First-principles data

| Crystal | Symmetry | Case | Method | Result |
|---|---|---|---|---|
| Ba1 Ga3 Si1 | I4mm, #107 | - | SOGGA | electronic DOS in a window of about ±0.4 eV centered on the Fermi energy 0.281 states/eV per atom |
| Hf1 S2 Se2 V1 | Cm, #8 | Va<sub>Se</sub><sup>0</sup> center (next to 1 Hf and 2 V), simulation box of 36 atoms | r²SCAN+D3(BJ) | electronic DOS in a window of about ±0.4 eV centered on the Fermi energy 0.296 states/eV per atom; degree of spin polarisation around E<sub>F</sub> 90.57 %; total spin magnetic moment of the cell 8 μ_B; largest local spin magnetic moment μ<sub>spin</sub> 1.662 μ_B |
| Ga1 Ni2 Y1 | P6<sub>3</sub>/mmc, #194 | Ni<sub>Y</sub><sup>0</sup> center, 32-atom cell, chemical potentials of the pure elements | DFT (r2SCAN) | E<sub>form</sub> 3.5 eV |
| B1 C3 Sc3(110) | P4/mmm, #123 | 11.7 Å thick film | DFT (LDA) | electronic DOS in a window of about ±0.2 eV centered on the Fermi energy 0.278 states/eV per atom |
| Hf2 Pt1 Se4 Te2 | Cm, #8 | two-dimensional (2D) nanosheet, 1 ML | r²SCAN+D3(BJ) | E<sub>f</sub> -0.9 eV per atom |
| C2 Cr3 | Cmcm, #63 | N<sub>C</sub> center (6-fold site), on 1 of 12 sublattice sites | DFT (r2SCAN) | electronic DOS in a window of about ±0.4 eV centered on the Fermi energy 0.740 states/eV per atom |
| TiMoAl4 | Imma | (110) surface, 8.2 Å film | HSE12 | theoretical E<sub>g</sub> 0.0 eV |
| Al1 Cu1 Nb1 Ni1 | I-4m2, #119 | - | DFT (r2SCAN) | electronic DOS in a window of about ±0.4 eV centered on the Fermi energy 0.517 states/eV per atom; Hill shear modulus 57.13 GPa; aggregate Young's modulus Y (VRH) 155.2 GPa; Poisson's ratio (Voigt–Reuss–Hill average) 0.359; longitudinal sound velocity v<sub>l</sub> (polycrystalline) 5.905 km/s; polycrystalline shear wave velocity 2.772 km/s |